Q: What does DFT-r2SCAN give for InAlO<sub>3</sub> in Pnma, no. 62?
A: The shear modulus is 118 GPa and the Young's modulus is 301 GPa.

Task: estimate the PBEsol, with the gap widened to HSE06's result for wurtzite MgTe (carriers: holes).
Answer: electronic permittivity with the gap widened to HSE06's 5.0 and static permittivity with the gap widened to HSE06's 7.5

Q: What does DFT-r2SCAN give for NbGeAs in P4/nmm?
A: The volume is 17 Å³ per atom.

Q: What does DFT-r2SCAN give for Zr<sub>2</sub>TiIr<sub>3</sub>Bi<sub>3</sub> in I-4m2, no. 119?
A: The theoretical least direct gap is 0.67 eV.

Q: What does DFT-HSE06 give for HgGaAlSiAs4 in P222?
A: The theoretical least direct gap is 0.55 eV, the theoretical band gap with spin-orbit coupling is 0.48 eV, the density is 5.52 g/cm³ and the energy above competing phases is 69 meV/atom.

Q: What does r²SCAN+rVV10 give for CuGa<sub>2</sub>AsS<sub>2</sub> in I-4m2, no. 119?
A: The density is 4.80 g/cm³, the energy above competing phases is 39 meV/atom and the cohesive energy is 3.82 eV/atom.

Q: What does DFT-HSE06 give for B<sub>6</sub>TeO<sub>12</sub> in Pnnm, no. 58?
A: The net magnetic moment is 0.0 μB per atom.

Task: estimate the DFT-r2SCAN result for Ba2BiCdO6 in Fm-3m.
Answer: density 7.45 g/cm³, energy above competing phases 66 meV/atom, cohesive energy 4.28 eV/atom and states at Fermi level 0.35 per eV per atom

Q: What does Boltzmann equation in r²SCAN+U give for 3R-CuInO<sub>2</sub> (temperature: 300, grain: 50)?
A: The mean lattice thermal conductivity at 300 K by the Boltzmann equation in r2SCAN+U is 30.74 W/(m K), the lattice thermal conductivity in its worst direction at 300 K by the Boltzmann equation in r2SCAN+U is 26.77 W/(m K), the ratio of the best direction's lattice thermal conductivity to the worst's at 300 K by the Boltzmann equation in r2SCAN+U is 1.44, the mean width of the phonons, as a share of their frequency, at 300 K by the Boltzmann equation in r2SCAN+U is 1.10 %, the share of the lattice thermal conductivity that is tunnelling between modes at 300 K by the Boltzmann equation in r2SCAN+U is 0.35 % and the mean lattice thermal conductivity in r2SCAN+U at 300 K in grains of 50 nm is 10.6 W/(m K).

Q: What does r²SCAN+rVV10 give for Cs5SnP3 in P21/c?
A: The net magnetic moment is 0.0 μB per atom.

Q: What does DFT-r2SCAN give for CaBi<sub>2</sub>O<sub>4</sub> in C2/c, no. 15?
A: The bulk modulus is 31 GPa.

Task: estimate the DFT-PBEsol result for Zr<sub>3</sub>B<sub>4</sub>S in P6<sub>3</sub>/mmc, no. 194.
Answer: phonon-limited resistivity at 300 K along the best direction 7.82 μΩ cm, ratio of the highest to the lowest resistivity by direction 1.84, phonon-limited resistivity at 77 K by Ziman's formula 0.56 μΩ cm, rise of the phonon-limited resistivity with temperature at 300 K 0.471 % per K, Drude lifetime of the electrons at 300 K 44.5 fs and plasma energy in PBEsol 3.45 eV